1. 3C-SiC, cadmium on the silicon site (Cd_Si), 1 in every 27 substituted: PBEsol+D3(BJ) (remark: doubtful: the moment doesn't fit the electron count, so bands are partly filled on this k-mesh) net spin moment of the cell 1.184 μB, largest spin moment on one atom 0.076 μB
2. CrAuSe4 [P2/m], tantalum on the chromium site (Ta_Cr), 1 in every 4 substituted: r2SCAN+rVV10 (remark: doubtful: the moment doesn't fit the electron count, so bands are partly filled on this k-mesh) net spin moment of the cell 2.659 μB, largest spin moment on one atom 2.977 μB
3. Cr2Se2ClI [Pmm2], sulfur on the iodine site (S_I), 1 in every 4 substituted: r2SCAN+rVV10 net spin moment of the cell 23 μB, largest spin moment on one atom 3.009 μB
4. A-Gd2O3, sodium on the gadolinium site (Na_Gd), 25% Na substitution: TASK net spin moment of the cell 19 μB, largest spin moment on one atom 6.753 μB